crystal & space group & case & theory & remark & result \\
\hline
rutile TiO$_{2}$ supercell (8 formula units) containing 1 interstitial H plus 1 Bi substituting for Ti & - & lowest arrangement found, stress-free, space group P1, the ideal rutile cell's axes a ≤ b, single domain at 0 K and fixed strain & DFT (PBEsol) & the same calculation in r2SCAN+rVV10 missed its lab check; the cell is polar, so this may be a frozen ferroelectric's response; undoped rutile TiO2 comes out much too soft & lowest principal static k-value 26.6; middle principal value of the diagonalised static permittivity tensor 66.6; ε$_{static}$ (largest eigenvalue) 77.8 \\
low-density a-InGaZnO$_{4}$ (ρ = 5.53 g/cm³) & - & O atom (bonded to 1 In, 1 Ga and 1 Zn; 2.76 Å from the defect) at an O vacancy (charge 0; the missing O was bonded to 2 In, 1 Ga and 1 Zn; nearest metals Ga at 1.4 Å, Zn at 1.6 Å, In at 2.5 Å, In at 2.9 Å and Ga at 3.1 Å) & DFT (r2SCAN) & such values missed their lab check; a learned potential made the glass & C_Q (e²qQ/h) of ¹⁷O 5.61 MHz; EFG asymmetry parameter η 0.83 \\
Pt_Si in δ-Ni$_{2}$Si(100) (Ni termination, depth 3.1 Å) & - & axes b < a < c & rev-vdW-DF2 & a whole plane shifted sideways, so it may depend on the slab's size & height h of Pt above the top atoms of the bare surface -2.91 Å; Pt displacement from the ideal lattice site 0.19 Å; Pt–Ni NN distance 2.43 Å; Pt–Si NN distance 2.48 Å; Bader charge of the platinum atom -0.68 e; maximum host-atom displacement 0.75 Å \\
Ru (0001), bare & - & reaction Hf(MeCp)2Me(OMe) → C14H19HfO* + H* (by C-H scission; Hf(MeCp)2Me(OMe) = methoxo(methyl)bis(methylcyclopentadienyl)hafnium) at a full inhibitor layer of aniline (bound by aniline → C6H6N* + ½ H2; 1.9 per nm²), less one molecule per cell,, 1.57 nm² cell, gas at 10 Pa & transition-state theory on r2SCAN+rVV10 & not checked against measurements; an unconfirmed saddle; assumes that the H is carried off; other bonds change too; with estimated vibrations & log10(r$_{net}$ / s⁻¹) per site at 150 °C, competing reactions neglected 4.1; log10(r$_{net}$ / s⁻¹) per site at 250 °C, competing reactions neglected 4.1; log10(r$_{net}$ / s⁻¹) per site at 350 °C, competing reactions neglected 4.0 \\
a-In-Ga-O (cation ratio In:Ga = 1:2) & - & In atom (neighbours O at 2.12, 2.12, 2.13, 2.17, 2.39 and 2.47 Å; nearest metal Ga at 3.19 Å; 4.44 Å from the defect) at an O vacancy (charge +1; the missing O was bonded to 3 Ga; nearest metals Ga at 1.6 Å, Ga at 1.9 Å, Ga at 2.2 Å, In at 3.2 Å and Ga at 3.7 Å) & DFT (r2SCAN) & not checked against measurements; a learned potential made the glass; this method's Ga and In couplings were 30 to 70% too small in two measured radicals; the isotropic part lacks core polarization; this form is never the stable one in HSE06 & Fermi contact term for ¹¹⁵In 168 MHz; ¹¹⁵In HFCC (smallest-magnitude principal component) 164 MHz; principal ¹¹⁵In hyperfine coupling constant of intermediate magnitude 165 MHz; principal ¹¹⁵In hyperfine coupling constant of greatest magnitude 176 MHz \\
gas-phase ion-pair formation e⁻ + LaCl3(NCMe) → LaCl2(NCMe)⁺ + Cl⁻ + e⁻ & - & NCMe: acetonitrile & B2GP-PLYP-D3(BJ)//ωB97X-D3(BJ) & not checked against measurements & E$_{th}$ (thermochemical, 0 K) 6.96 eV \\
appearance of Cl⁺ from gaseous RuCl2(CO)4 under electron impact (co-products: RuCl(CO)4 + 2 e⁻) & - & - & r2SCAN-D4//ωB97X-D3(BJ) & not checked against measurements & E$_{th}$ (thermochemical, 0 K) 16.09 eV \\
OH⁻-induced Si–C bond scission in Si(OH)$_{2}$F–CH$_{3}$ (low-k OSG cluster model) in aqueous solution & - & 3 further explicit waters, etchant at 1 mol/L, associative path & ωB97M-V/C-PCM//B3LYP-D4 & this method missed its lab check; the change with temperature is unreliable & log10 of the per-bond transition state theory rate in s⁻¹ at 80 °C in 1 M etchant -6.9 \\
α-cristobalite SiO2(101) with 4.9 Si-H per nm² & - & etch step (*O)3SiH + H2O(g) → (*O)3Si(OH) + H2(g) (H2O replacing H), 1.63 nm² cell & r2SCAN+rVV10 & charges from the smooth valence density & Bader charge of the reacting Si atom at the transition state 3.20 e; Bader charge of the reacting O atom at the transition state -1.37 e \\
otherwise hydrogen-terminated Ge(001) 2x1 surface & - & reaction GeH4(g) → GeH3* + H* (dissociative adsorption) at the two atoms of one dimer (bare Ge and bare Ge), 2.56 nm² cell & HSE06-D3(BJ)//r2SCAN+rVV10 with a ωB97M-V cluster correction & r2SCAN+rVV10 missed its lab check on barriers & activation barrier relative to the adsorbed state 0.84 eV; ΔE‡ measured from the infinitely separated reactants 0.40 eV; energy barrier of the reverse step 2.34 eV; E$_{a}$,overall (largest energy increase from any state to a later one) 0.84 eV \\
the gas-phase dissociative ionization e⁻ + CHFBr → CFBr + H⁺ + 2 e⁻ & - & - & CCSD(T)//ωB97X-D3(BJ) & not checked against measurements & E$_{th}$ (thermochemical, 0 K) 16.80 eV \\
reaction chain-C6* → 2 CCC* on Al/Rh-terminated RhAl(110) & - & chain-C6: a chain of bare carbon atoms & harmonic transition-state theory on r2SCAN+rVV10//rev-vdW-DF2 & the same calculation in rev-vdW-DF2 missed its lab check on barriers; a much lower path may exist & log10 k$_{f}$(200 °C) in s⁻¹ -10.4; log10 k$_{f}$(300 °C) in s⁻¹ -6.5; log10 k$_{f}$(400 °C) in s⁻¹ -3.8; lg(k$_{rev}$/s⁻¹) at 300 °C, site-normalised, unit coverages 9.3 \\
V_O defect in the interface region of a-HfO$_{2}$ on a-In$_{3}$GaZn$_{2}$O$_{8}$ & - & 0.1 Å into the amorphous HfO2 from interface 2, at a site bonded to 2 Hf + 1 Zn & HISS & one site in one model; one charge is only metastable; a nearby site is lower; a lower state of another sort isn't counted; a lower structure may be missing; the same calculation in HSE06 missed its lab check & E(+2/0) − E$_{V}$, with E$_{V}$ of amorphous In$_{3}$GaZn$_{2}$O$_{8}$ 4.51 eV \\
(0001) surface of β-Si$_{3}$N$_{4}$ bearing 6.0 NH$_{2}$ and 6.0 NH per square nanometer & - & loss peak (mostly the Mo-N stretch of N bonded to Mo and Si) in the infrared difference spectrum (after less before, reacting groups only, field normal to the surface, 20 cm-1 line width) of the step N-MoF5* + NH3 → N-MoF4(NH2)* + HF (earlier: MoF6 binds at N-H and loses F as HF; one surface proton had also moved), 1.5 nm² cell & r2SCAN+rVV10 & such values missed their lab check in r2SCAN+rVV10; the product may have lower forms & harmonic vibrational frequency 1106 cm-1 \\
W (110), bare & - & reaction CoCp2 → C10H9Co* + H* (by C-H scission; CoCp2 = bis(cyclopentadienyl)cobalt), 1.13 nm² cell & optB88-vdW//r2SCAN+rVV10 & r2SCAN+rVV10 missed its lab check on barriers & transition-state level, with the zero of energy at the separated reactants -3.05 eV \\
RuAl (110) surface, bare before adsorption, with 12.0 × 10¹⁴ N atoms/cm² adsorbed & - & 1.00 nm² cell & r2SCAN+rVV10 & a rebuilt layer, which a real surface needn't reach; from a provisional projection; r2SCAN+rVV10's magnetism here may be an artefact & mean ICOHP of the intact Al–Ru back bonds before modification, for surface Al bonded to 1 N of the added atoms -1.71 eV; ICOHP_avg,after of retained Al–Ru back bonds for surface Al coordinated by 1 added N -1.55 eV \\
GaAs (110) surface, bare before adsorption, with 4.4 × 10¹⁴ Cl atoms/cm² adsorbed & - & reaction Cl(g) → Cl(surface), 1.35 nm² cell & HSE06//r2SCAN+rVV10 & r2SCAN+rVV10 missed its lab check on metals; a rebuilt layer, which a real surface needn't reach & ΔE$_{r}$ averaged over coverage from 0 to this value -3.01 eV \\
the gas-phase dissociative electron attachment e⁻ + SiEtF → SiEt⁻ + F & - & - & CCSD(T)//ωB97X-D3(BJ) & not checked against measurements & E$_{th}$ (thermochemical, 0 K) 5.40 eV \\
zinc blende InAs & F$\bar{4}$3m, No. 216 & Fe$_{\mathrm{In}}$, neutral, 5 unpaired electrons, 1e20 defects/cm³ & r2SCAN + T-matrix and Boltzmann transport & this method missed its lab check; leaves out scattering by the defect's spin or reorientation; the host's gap nearly or wholly closes in this functional & phonon thermal conductivity at 300 K with the defect's mass mismatch but unchanged force constants 21.0 W/(m K); κ$_{L}$ (300 K, defect IFC perturbation only) 20.7 W/(m K) \\
nickel at the Σ19 (116)[1$\bar{1}$0] symmetric tilt boundary of body-centered cubic Mo & - & one solute atom per 0.61 nm² & DFT (r2SCAN) & only its sign was checked against measurements & solute-induced change in the work of separation per solute atom in the Rice-Wang model, lowest-energy site on either fracture surface (negative = embrittling) 0.02 eV; change in the Griffith work of interfacial separation due to the solute (most stable site on either fracture surface) 0.01 J/m2 \\
Mg-Si co-doped wurtzite AlN with 8.33% Mg and 8.33% Si on the cation sites & - & (0001) film at -2% biaxial strain, one quasi-random Al40Mg4Si4N48 cell & DFT (r2SCAN) & not checked against measurements & a-axis length 3.050 Å; lattice constant c 5.045 Å \\
Ni(C$_{6}$H$_{5}$O$_{7}$)(OH)(H$_{2}$O)$_{2}$²⁻ ion in water solution & - & octahedral, triplet, ligand bound by 1 alcohol OH and 2 carboxyl O, protonated at coordinated alcohol O; ligand, in any protonation state: citrate & ωB97M-V/SMD//B3LYP-D4 with no outer waters & - & intrinsic atomic orbital (IAO) charge of the Ni atom 1.37 e; intrinsic atomic orbital charge on the citrate ligand -2.68 e; mean IAO partial charge on the H₂O ligands 0.07 e; IAO fragment charge of the hydroxido ligand -0.82 e; maximum hydrogen IAO charge 0.427 e; Ni spin population 1.76 \\
CHCHCCHO* dissociation to CHCHCCO* + H* at the (111) surface of iridium & - & - & harmonic transition-state theory on r2SCAN+rVV10//rev-vdW-DF2 & the same calculation in rev-vdW-DF2 missed its lab check on barriers & log10 k$_{f}$(200 °C) in s⁻¹ 6.9; log10 k$_{f}$(300 °C) in s⁻¹ 8.1; log10 k$_{f}$(400 °C) in s⁻¹ 9.0; lg(k$_{rev}$/s⁻¹) at 300 °C, site-normalised, unit coverages 6.3 \\
Ca-Ti co-doped wurtzite GaN with 8.33% Ca and 8.33% Ti on the cation sites & - & (0001) film at -2% biaxial strain, one quasi-random Ga40Ca4Ti4N48 cell & r2SCAN+rVV10 & - & ECN of Ga 3.9; mean Ga bond length 1.932 Å; ECN of Ca 4.0; mean Ca bond length 2.234 Å; ECN of Ti 3.9; mean Ti bond length 1.926 Å \\
diamond cubic Si & Fd-3m & Ni on Si's site, net spin 1 μB at charge +1 and 0 μB at charge 0 & HISS & the spin is unsure; a lower electronic state was found; such values missed their lab check & reorganization energy in charge state +1, from the optimized geometry of charge state 0 0.18 eV; dimensionless Huang–Rhys coupling constant S for the defect relaxing in charge state +1 from its charge 0 geometry 12; energy of the effective phonon mode at charge +1, 1D configuration coordinate for the +1/0 transition 14 meV; reorganization energy in charge state 0, from the optimized geometry of charge state +1 0.22 eV; dimensionless Huang–Rhys coupling constant S for the defect relaxing in charge state 0 from its charge +1 geometry 12; energy of the effective phonon mode at charge 0, 1D configuration coordinate for the +1/0 transition 18 meV \\
N on O's site in amorphous In-Ga-Zn oxide (In:Ga:Zn = 3:1:1) & - & at an O site originally bonded to Ga at 2.00 Å, In at 2.19 Å, In at 2.32 Å, In at 2.34 Å & hybrid DFT (HSE06) & a learned potential made the glass; not checked against measurements, and a related check on crystals missed; the RPA puts such levels lower in energy; one site in one model & transition level ε(+1/-1) measured down from the CBM 0.78 eV \\
Si0.5Ge0.5(100)-(2×1), with one H on each dimer atom & - & Ge2H6 adsorbed, 1.22 nm² cell & r2SCAN+rVV10 & one random arrangement of the alloy & shortest distance from the molecule's Ge to the surface's H 2.86 Å \\
gas-phase dissociative electron attachment e⁻ + CuCl(CNMe) → CuCl + CNMe⁻ (as loosely held pieces) & - & CNMe: methyl isocyanide & ωB97M-V//ωB97X-D3(BJ) & not checked against measurements & E$_{th}$ (thermochemical, 0 K) 2.36 eV \\
atomic Mo on a single SnS$_{2}$ sheet (1T polytype, isolated adatom) & - & - & transition-state theory on r2SCAN+rVV10 & this method missed its lab check on barriers; may depend on the cell and k-mesh; assumes that the spin changes freely along the path; functionals disagree on its spin; the prefactor is assumed, and may be tenfold off & adatom hop rate per path along the easy diffusion direction at 25 °C 2.7e-21 s⁻¹; adatom hop rate per path along the easy diffusion direction at 100 °C 1.7e-14 s⁻¹; adatom hop rate per path along the easy diffusion direction at 250 °C 1e-06 s⁻¹; adatom hop rate per path along the easy diffusion direction at 400 °C 0.023 s⁻¹ \\
a-In-Ga-O (cation ratio In:Ga = 1:1) & - & In atom (bonded to 5 O and 1 H; to 5 O without the defect; 1.99 Å from the defect) at an O vacancy holding one H (charge +1; as H on metal; the missing O was bonded to 3 In; nearest metals In at 2.0 Å, In at 2.2 Å, In at 2.5 Å, Ga at 3.4 Å and In at 3.4 Å) & LAK on r2SCAN geometries & such values missed their lab check, which had only other elements; a learned potential made the glass & nuclear quadrupole interaction constant C_Q(¹¹⁵In) -351 MHz \\
gas-phase reaction Ir(C5Me5)(C2H4)2 → Ir(C2H4)2 + C5Me5 & - & - & r2SCAN-D4//PBE0-D3(BJ) & not checked against measurements & DH_298 (bond dissociation enthalpy) 330.5 kJ/mol \\
Cu & Fm$\bar{3}$m, No. 225 & vacancy-trapped boron & r2SCAN+rVV10 on rescaled r2SCAN geometries & not checked against measurements & log10 of the vacancy-to-host-atom ratio at which half of the boron is trapped at 100 °C -19.6; log10 of the vacancy-to-host-atom ratio at which half of the boron is trapped at 400 °C -11.8; log10 of the vacancy-to-host-atom ratio at which half of the boron is trapped at 800 °C -8.2 \\